Na3LiV4O12 (space group C2) by PBE (remark: doubtful: the cell and its end members may not have kept one structure) → energy of mixing from NaVO3 and LiVO3 in the C2/c structure 3.262 meV/atom